Calculated properties

Task: estimate the ωB97X-D3(BJ) result for gaseous RhH(SH)Cl(CO).
Answer: electric dipole moment 2.96 D

Task: estimate the r²SCAN+rVV10 result for the etch step CHF3(g) → CHF2 (on 1 Al and 1 O) + F (on 1 Al) (CHF3 breaking its C-F bond) on bare α-Al<sub>2</sub>O<sub>3</sub>(1-102) slab (1.22 nm² cell) (remark: not checked against measurements).
Answer: initial-state adsorption energy E<sub>ad</sub> (negative for binding) -0.83 eV and relative energy of the product (separated reactants = 0) -1.90 eV

Task: estimate the r2SCAN result for a Ga atom (bonded to 4 O; 2.79 Å from the defect) at interstitial H (charge +1; as a hydroxyl; nearest metals Ga at 2.4 Å, Zn at 2.7 Å, In at 2.7 Å, Ga at 2.8 Å and In at 3.2 Å) in amorphous multicomponent oxide with In, Ga and Zn cations in a mole ratio of 3:2:1 (remark: not checked against measurements; a learned potential made the glass; without the cell's charged background, about 0.2 eV higher per unit of positive charge; with the core hole its sign may differ).
Answer: Ga 1s BE shift (initial state only) vs. mean Ga BE of the defect-free film -0.10 eV and initial-state chemical shift of the Ga 1s XPS binding energy from the same atom's defect-free value -0.06 eV

Task: estimate the transition-state theory on HSE06-D3(BJ)//r²SCAN+rVV10 result for the reaction N-H* + N-Ti(OiPr)3* → (N)2Ti(OiPr)2* + iPrOH (later ligand exchange; following N-H* + Ti(OiPr)4 → N-Ti(OiPr)3* + iPrOH; the grafted Ti is bonded to one NH of the surface) on (0001) face of β-Si<sub>3</sub>N<sub>4</sub> bearing 6.0 NH<sub>2</sub> and 6.0 NH per 100 Å² (1.50 nm² cell) (remark: r2SCAN+rVV10 missed its lab check on barriers; may be largely strain; the products lie above the transition state).
Answer: log₁₀(k/s⁻¹) for barrier crossing at 100 °C -3.1, log₁₀(k/s⁻¹) for barrier crossing at 200 °C 0.2, log₁₀(k/s⁻¹) for barrier crossing at 300 °C 2.2 and log₁₀(k/s⁻¹) for barrier crossing at 400 °C 3.7

Q: What does r2SCAN give for interstitial F in the Σ5 (210)[001] symmetric tilt GB of CaF2-structured NiSi<sub>2</sub> (most stable site, one solute atom per 1.30 nm²)?
A: The shortest F-Ni distance from the solute is 2.18 Å.

Q: What does HSE06-D3(BJ)//r²SCAN+rVV10 give for the reaction Zn(C2H5)2(g) + H* → ZnC2H5* + C2H6(g) (exchange with a surface group; the molecule's C atom bonds to the surface group's H atom, and the rest of the molecule stays on the surface) at a surface N atom on H-covered AlN(000-1) (H on three top atoms in four, 1.00 nm² cell) (remark: not checked against measurements)?
A: The reactant E<sub>ad</sub> (negative for exothermic adsorption) is -1.40 eV, the energy of reaction ΔE<sub>r</sub> (reactants and products both separated) is -1.11 eV, the reaction energy ΔE<sub>r</sub> before product desorption, referenced to the separated reactants is -1.43 eV and the gaseous product desorption energy is 0.32 eV.

Task: estimate the transition-state theory on HSE06-D3(BJ)//r²SCAN+rVV10 with a CCSD(T) cluster correction result for the etch step (*Ge)2(*GeH)Ge• + CH3F(g) → (*Ge)2(*GeH)GeF + CH3(g) (the dangling bond taking F from CH3F) on Ge(100)-(2×1), with one H on each dimer atom (1.28 nm² cell) (remark: this method missed its lab check on barriers; semilocal DFT tends to lower or remove radicals' barriers).
Answer: log₁₀[r(1 Torr, 25 °C)/s⁻¹] for reaction from the gas phase (r per free site) -16.9, log₁₀[r(1 Torr, 250 °C)/s⁻¹] for reaction from the gas phase (r per free site) -7.8, log₁₀[r(1 Torr, 600 °C)/s⁻¹] for reaction from the gas phase (r per free site) -2.7, log10 of the rate constant in s⁻¹ for reaction from the adsorbed state at 25 °C -10.6 and log10 of the rate constant in s⁻¹ for reaction from the adsorbed state at 250 °C -0.5

Q: What does rev-vdW-DF2 give for the surface step Ni(CH<sub>2</sub>CHCH<sub>2</sub>)<sub>2</sub>* → Ni(CH<sub>2</sub>CHCH<sub>2</sub>)(CH<sub>2</sub>CHCH)* + H* on the Ni termination of δ-Ni<sub>2</sub>Si(100) (cell axes b < a < c) covered beforehand with 2.9 N(CH<sub>3</sub>)<sub>2</sub> per nm² (1.05 nm² cell) (remark: the layer rearranges into a higher form than its reference, and a lower one may exist)?
A: The breaking C-H bond distance at the TS is 1.93 Å, the ν‡ (magnitude of the imaginary frequency, fixed slab) is 494 cm^-1, the net Bader charge on the adsorbate in the activated complex is -0.56 e and the ZPE correction to the forward barrier is -0.15 eV.